Crystal, Space group, System, Theory, Volume [Å³ per atom]
tetragonal strontium magnesium tungstate, -, at 5 GPa, PET-MAD-S 1.6 (machine-learned potential), 12.0
AuAg9InSn, Pm, -, DFT-PBEsol, 17.5